* BaGe6Pd12 (space group R-3m): r²SCAN volume-specific absorption cross-section σ_abs/V of a small sphere in H₂O (400–700 nm) 21 μm²/μm³, volume-specific absorption cross-section σ_abs/V of a small sphere in H₂O (700–1350 nm) 7.0 μm²/μm³
* Tl2PbHfS4 (space group C2/c): r²SCAN+rVV10 electron mass 23° off the [10−1] direction 0.24 mₑ, electron effective mass along the b axis 0.34 mₑ, electron mass 22° off the [101] direction 0.43 mₑ